First-principles data

* Ge3S2Se3Te [P3m1, no. 156], on the lattice of Hf3S2Se3Te: DFT-PBEsol mean density of states in a window of roughly ±0.2 eV centred on E_F 0.440 states/eV per atom
* SnSi2C [R3m]: HSE03 calculated band gap 0.19 eV
* SmSb2O4Br [P4/mmm, no. 123]: MACE-MPA-0 (machine-learned potential) atomic volume 16.8 Å³ per atom
* TaTiN [P31m]: DFT-r2SCAN mass density 10.59 g/cm^3, mean NN distance 2.110 Å, lattice parameter a 5.230 Å, cell length c 4.822 Å, mean distance between the titanium site and the 3 closest atoms 2.089 Å